Calculated properties

underdense amorphous InGaZnO4 of density 5.53 g/cm³, O atom (neighbours In at 2.01 Å (which has 5 O), In at 2.08 Å (5 O), In at 2.59 Å (6 O)), sample 4, generated by quenching, no defect introduced, smeared by 1 eV, energy axis anchored to the peak position measured for ZnO by LAK with a full core hole on r2SCAN geometries (remark: not checked against measurements; a learned potential made the glass) -> peak cross-section of the O K-edge absorption (1st of 5 peaks) 0.87 Mb, peak cross-section of the O K-edge absorption (2nd of 5 peaks) 0.56 Mb, peak cross-section of the O K-edge absorption (3rd of 5 peaks) 0.64 Mb, peak cross-section of the O K-edge absorption (4th of 5 peaks) 0.43 Mb, peak cross-section of the O K-edge absorption (5th of 5 peaks) 0.42 Mb